V3WSi2C6 [P3m1], on the lattice of Nb3WSi2C6 / DFT (LDA) / D(E) averaged from about 0.4 eV below to about 0.4 eV above EF: 0.646 states/eV per atom
MnFe3Ni12 [P4/mmm, tetragonal], +1% axial strain along [110] at fixed cross-section / DFT-HSE06 / D(E) averaged from about 0.4 eV below to about 0.4 eV above EF: 0.169 states/eV per atom / spin polarisation near the Fermi level: 17.97 % / max. atomic spin moment ms: 3.889 μB
Si2CGe [Cmm2] / DFT (LDA) / D(E) averaged from about 0.4 eV below to about 0.4 eV above EF: 0.058 states/eV per atom
La2AsSe [Pmmn, orthorhombic] / r2SCAN+SOC / D(E) averaged from about 0.4 eV below to about 0.4 eV above EF: 0.420 states/eV per atom
ordered Fe6GaSi0.5Ge0.5 [I4/mmm, tetragonal], treated as non-magnetic / optPBE-vdW / D(E) averaged from about 0.4 eV below to about 0.4 eV above EF: 1.809 states/eV per atom
CaTi2O4 [Cmcm, orthorhombic], biaxial ε∥ = +0.5%, (001) plane / DFT-r2SCAN / D(E) averaged from about 0.4 eV below to about 0.4 eV above EF: 0.428 states/eV per atom / E_strain: 0.570 meV atom⁻¹ / ⟨σ∥⟩ (tension positive): 1.719 GPa
Ti10ON [P-1, triclinic], ε_[001] = +1%, uniaxial / DFT-PBEsol / D(E) averaged from about 0.4 eV below to about 0.4 eV above EF: 0.885 states/eV per atom / E_strain: 0.974 meV atom⁻¹ / longitudinal stress in uniaxial tension (+) or compression (−): 1.966 GPa
ordered Ta0.5Nb0.5Co2 [P63mc, hexagonal], treated as non-magnetic / BEEF-vdW / D(E) averaged from about 0.4 eV below to about 0.4 eV above EF: 1.556 states/eV per atom / energy relative to the ferromagnetically initialized state: 8.55 meV per Co atom
Sc5HfN6 [C2/m, monoclinic], -1.5% axial strain along [100] at fixed cross-section / TM / D(E) averaged from about 0.4 eV below to about 0.4 eV above EF: 0.122 states/eV per atom
TiHf2VO8 [C222, orthorhombic], biaxial ε∥ = -2%, (100) plane / DFT-r2SCAN (remark: doubtful: the cells may be in different spin or electronic states, so their differences needn't come from the stated change) / D(E) averaged from about 0.4 eV below to about 0.4 eV above EF: 0.120 states/eV per atom
ZrIrSi [P21/m, monoclinic] / HISS / D(E) averaged from about 0.4 eV below to about 0.4 eV above EF: 0.408 states/eV per atom
C4N5S3 [P-1, triclinic], ε_[010] = +1%, uniaxial / HSE06+D3(BJ) / D(E) averaged from about 0.4 eV below to about 0.4 eV above EF: 0.151 states/eV per atom